We ran r²SCAN on BaCs (C2/m, monoclinic) and found that its density of electronic states g(E) within roughly 0.2 eV on either side of the Fermi level is 1.397 states/eV per atom.
We ran GGA-PBE on NiCoMn₂ (P2/m, monoclinic) and found that its density of electronic states g(E) within roughly 0.2 eV on either side of the Fermi level is 1.589 states/eV per atom and its average Fermi velocity is 2.558 10⁵ m/s.
When Ru₅Mo₃ (Pmm2, orthorhombic) ((001) biaxial strain, ε = -1.5%) is calculated with GGA-PBE, the density of electronic states g(E) within roughly 0.2 eV on either side of the Fermi level is 1.039 states/eV per atom, the strain energy per atom is 11.14 meV atom⁻¹ and the average in-plane normal stress (+ tensile, − compressive) is -8.098 GPa.
We ran r²SCAN on GaAlCu₂Co₂As₂ (Pm, monoclinic) and found that its density of electronic states g(E) within roughly 0.2 eV on either side of the Fermi level is 0.384 states/eV per atom.
We ran GGA-PBEsol on AgNiIn₂ (F4̄3m, cubic) and found that its density of electronic states g(E) within roughly 0.2 eV on either side of the Fermi level is 0.391 states/eV per atom and its average Fermi velocity is 6.808 10⁵ m/s.
We ran DFT-LDA on VS2 (P-3m1) and found that its density of electronic states g(E) within roughly 0.2 eV on either side of the Fermi level is 0.647 states/eV per atom and its average Fermi velocity is 3.629 10⁵ m/s.
We ran GGA-PBEsol on rock-salt YS (Fm-3m) and found that its density of electronic states g(E) within roughly 0.2 eV on either side of the Fermi level is 0.442 states/eV per atom and its average Fermi velocity is 8.959 10⁵ m/s.
When Ru₂Mo₂CN₃ (P3m1, trigonal) is calculated with rSCAN, the density of electronic states g(E) within roughly 0.2 eV on either side of the Fermi level is 0.799 states/eV per atom.
We ran revPBE on VSc₂ (P6̄m2, hexagonal) and found that its density of electronic states g(E) within roughly 0.2 eV on either side of the Fermi level is 1.027 states/eV per atom, its average Fermi velocity is 2.715 10⁵ m/s, its spin polarisation of the electronic states near the Fermi level is -45.88 % and its maximum local spin moment is 1.089 μ_B.
We ran GGA-PBEsol on CrTiNbN3 (P3m1) (-1% biaxial strain in the (0001) plane) and found that its density of electronic states g(E) within roughly 0.2 eV on either side of the Fermi level is 0.412 states/eV per atom, its spin polarisation of the electronic states near the Fermi level is -4.47 %, its maximum local spin moment is 2.220 μ_B, its strain energy per atom is 3.278 meV atom⁻¹ and its average in-plane normal stress (+ tensile, − compressive) is -5.332 GPa.
We ran PBE+D3(BJ) on Re2S3Se (R3m) and found that its density of electronic states g(E) within roughly 0.2 eV on either side of the Fermi level is 0.803 states/eV per atom.
When a sheet of MoReS4 (+2.4% biaxial strain in its plane) is calculated with RPBE, the density of electronic states g(E) within roughly 0.2 eV on either side of the Fermi level is 0.447 states/eV per atom.
When Ir is calculated with GGA-PBEsol, the density of electronic states g(E) within roughly 0.2 eV on either side of the Fermi level is 0.903 states/eV per atom and the average Fermi velocity is 7.988 10⁵ m/s.
We ran GGA-PBEsol on WTaN (P3m1, trigonal) (lattice fixed to that of TaWC) and found that its density of electronic states g(E) within roughly 0.2 eV on either side of the Fermi level is 0.598 states/eV per atom and its average Fermi velocity is 6.052 10⁵ m/s.
We ran GGA-PBE on NaCl-type MoN and found that its density of electronic states g(E) within roughly 0.2 eV on either side of the Fermi level is 0.878 states/eV per atom, its average Fermi velocity is 5.800 10⁵ m/s and its total energy with respect to the P63mc structure is 407.0 meV atom⁻¹.
When Ni₆WTa (P6̄m2, hexagonal) is calculated with r²SCAN, the density of electronic states g(E) within roughly 0.2 eV on either side of the Fermi level is 0.583 states/eV per atom.
When PdCo2Si6 (P-3m1) is calculated with r²SCAN, the density of electronic states g(E) within roughly 0.2 eV on either side of the Fermi level is 0.238 states/eV per atom.
When NaSb2 (C2/m) is calculated with TPSS, the density of electronic states g(E) within roughly 0.2 eV on either side of the Fermi level is 0.092 states/eV per atom.
We ran GGA-PBE on NiPtSi₂ (Pmc2₁, orthorhombic) ((100) biaxial strain, ε = -1.6%) and found that its density of electronic states g(E) within roughly 0.2 eV on either side of the Fermi level is 0.237 states/eV per atom, its strain energy per atom is 5.164 meV atom⁻¹ and its average in-plane normal stress (+ tensile, − compressive) is -3.800 GPa.
When NbTa₂HfC₄ (R3m, rhombohedral) (lattice fixed to that of HfTa₂VC₄) is calculated with DFT-LDA, the density of electronic states g(E) within roughly 0.2 eV on either side of the Fermi level is 0.276 states/eV per atom.
When Al2NP (R-3m) (+1.5% uniaxial strain along [1-100]) is calculated with GGA-PBEsol, the density of electronic states g(E) within roughly 0.2 eV on either side of the Fermi level is 0.206 states/eV per atom, the average Fermi velocity is 8.154 10⁵ m/s, the strain energy per atom is 0.105 meV atom⁻¹ and the uniaxial normal stress (compression negative) is 0.437 GPa.
When α-Ti (P63/mmc) (+1.5% biaxial strain in the (0001) plane, other dimensions held) is calculated with GGA-PBE, the density of electronic states g(E) within roughly 0.2 eV on either side of the Fermi level is 1.122 states/eV per atom, the average Fermi velocity is 2.670 10⁵ m/s, the strain energy per atom is 6.069 meV atom⁻¹ and the average in-plane normal stress (+ tensile, − compressive) is 3.628 GPa.
When MoCs₂Cl₆ (Fm3̄m, cubic) is calculated with DFT-LDA, the density of electronic states g(E) within roughly 0.2 eV on either side of the Fermi level is 0.724 states/eV per atom, the spin polarisation of the electronic states near the Fermi level is 100 % and the maximum local spin moment is 1.502 μ_B.
We ran DFT-LDA on Al₅Cu₃Pt₂ (P4/mmm, tetragonal) ((001) biaxial strain, ε = +1.5%) (remark: doubtful) and found that its density of electronic states g(E) within roughly 0.2 eV on either side of the Fermi level is 0.325 states/eV per atom.